Calculated properties

compound, space group, theory, remark, result
lead iridium selenide PbIr2Se4, "C2/m, no. 12", r2SCAN+rVV10, -, bulk modulus 72 GPa
lithium cobalt nitride Li11Co2N7, "P1, no. 1", DFT-r2SCAN, -, formation energy -0.36 eV/atom
iron osmium chloride FeOsCl8, "P2, no. 3", r2SCAN+U+rVV10, -, volume 24.1 Å³/atom
SmMoO4Cl, "C2/m, no. 12", DFT-HSE06, 4f moments left out, magnetic moment 0.00 μB/atom